## rhombohedral Y6WO12 (R-3), missing Y atom (V_Y)
r2SCAN with HSE06 band edges results
unpaired electron number in the q = +3 state: 0.00
unpaired electron number in the q = +1 state: 0.00
unpaired electron number in the q = -2 state: 1
unpaired electron number in the q = -3 state: 0.00

## monoclinic CuGaTeSe (Cc), interstitial H atom (H_i)
hybrid DFT (HSE06) results
E(+/-) - E_VBM: 0.69 eV
E_CBM - E(+/-): 0.67 eV

## Sr3CaO4 (Cmmm), N on O's site, site 4h at 0.26 0 0.5
r2SCAN with HSE06 band edges results
emission FWHM at 300 K for hole capture in charge state -1: 0.56 eV

## rhombohedral Gd5Fe2B6 (R-3m), (0001) face, outermost layer a half-occupied layer of Gd, subsurface 2 Gd
DFT (r2SCAN) results
scalar surface stress ½ Tr f (positive if tensile): 1.0 N/m

## bixbyite In2O3 (Ia-3), Hf on In's site next to interstitial H
hybrid DFT (HSE06) results
binding energy E_b ((Hf_In-H_i)^2+ from Hf_In^+ + H_i^+, energy cost of separating the pair): -0.33 eV

## sinoite (Si2N2O), Al–C complex (Al_Si–C_N)
hybrid DFT (HSE06) results
remark: the host may rearrange around Al_Si–C_N(+2)
binding energy E_b ((Al_Si-C_N)^2+ from Al_Si^+ + C_N^+, energy cost of separating the pair): 1.85 eV

## monoclinic Ba2YAlO5 (P21/c), (001) face, outermost layer O, subsurface O and Ba
DFT (r2SCAN) results
theoretical surface gap: 4.03 eV

## cubic ordered Mg0.125Zn0.875Se (F-43m), Hf replacing Mg (Hf_Mg)
DD-RSH-CAM results
remark: further charges may be stable
E(2+/+) - E_VBM: 1.96 eV
E_CBM - E(2+/+): 1.20 eV

## monoclinic AgSnO(AsO4) (C2/c), Mo replacing As (Mo_As)
r2SCAN with HSE06 band edges results
remark: further charges may be stable
E(+/0) - E_VBM: 2.00 eV
donor ionization energy (+/0): 0.29 eV

## Sr2RhF7 (P21/c), (102) surface, ending in 4 F over F, from the bulk band edges
hybrid DFT (HSE06) results
electron affinity (EA): 3.7 eV

## SrAl12O19 (P63/mmc), (10-13) surface, ending in Al (out of 3 Al) over half a plane of O and Al3O4, from the bulk band edges
hybrid DFT (HSE06) results
ionization potential: 7.2 eV

## monoclinic C10H8O6Zn (C2/c), (11-1) face, outermost layer O (out of CO), subsurface a half-occupied layer of H, a half-occupied layer of H, H, H, C (out of CO) and C, from the bulk band edges
r2SCAN+rVV10 results
ionization potential: 6.4 eV

## NiSnTe (Pmn21), (001) surface, ending in Te over Sn and, on the other side, ending in Ni over Sn
DFT (r2SCAN) results
average surface energy: 0.88 J/m²
average isotropic surface stress (positive = tensile): 0.1 N/m

## orthorhombic CsAgCl2, vanadium replacing Ag, growth conditions giving the lowest defect formation energy
r2SCAN+rVV10 with HSE06 band edges results
formation energy (E_F = E_g/2): 2.24 eV

## YSnF7 (P21), (001) surface, ending in F over 2 F
DFT (r2SCAN) results
surface energy σ: 0.3 J/m²

## Ca10Si6F (I-42m), (001) surface, ending in half a plane of Si2F over 2 Ca
DFT (r2SCAN) results
Δz of surface Si (positive away from the slab center): -0.61 Å
Δz of surface F (positive away from the slab center): -0.61 Å